Calculated properties

According to PBE, the (10-11) facet of titanium cobalt germanide TiCo6Ge6 (space group P6/mmm, no. 191) (11.4 Å thick film) has a mean distance to the nearest neighbour of 2.402 Å, a distance between the film's outermost nuclei of 10.27 Å and a shortest distance between two atoms of 2.284 Å.

At the r2SCAN level, the (0001) facet of quartz (SiO2) (space group P3221, no. 154) (9.1 Å thick film) shows a mean distance to the nearest neighbour of 1.584 Å, a distance between the film's outermost nuclei of 8.208 Å and a shortest distance between two atoms of 1.513 Å.

At the PBEsol level, the (0001) facet of MnCo2 intermetallic (space group P-3m1, no. 164) (11.9 Å thick film) (remark: doubtful) shows a mean distance to the nearest neighbour of 2.374 Å, a distance between the film's outermost nuclei of 9.754 Å and a shortest distance between two atoms of 2.357 Å.

According to PBEsol, the (001) facet of orthorhombic InS (3.9 Å thick film) has a mean distance to the nearest neighbour of 2.520 Å, a distance between the film's outermost nuclei of 2.933 Å and a shortest distance between two atoms of 2.520 Å.

According to PBE, the (001) facet of rock-salt TlI (10.7 Å thick film) has a mean distance to the nearest neighbour of 3.478 Å, a distance between the film's outermost nuclei of 7.017 Å and a shortest distance between two atoms of 3.448 Å.

At the PBEsol level, the (001) facet of MnGa intermetallic (space group P213, no. 198) (7.1 Å thick film) shows a mean distance to the nearest neighbour of 2.435 Å, a distance between the film's outermost nuclei of 5.397 Å and a shortest distance between two atoms of 2.387 Å.

At the PBEsol level, the (110) surface of TiPd2Zn (space group P4/mmm) (4.6 Å film) shows a mean distance to the nearest neighbour of 2.564 Å, a distance between the film's outermost nuclei of 2.684 Å and a shortest distance between two atoms of 2.529 Å.

At the rev-vdW-DF2 level, a free-standing 2D crystal of ordered SnS0.5Se0.5 (space group Pmc21, no. 26) (3-layer stack) shows a mean distance to the nearest neighbour of 2.684 Å, a height between the outermost atoms of 14.36 Å and a mean spacing of the layers of 5.721 Å.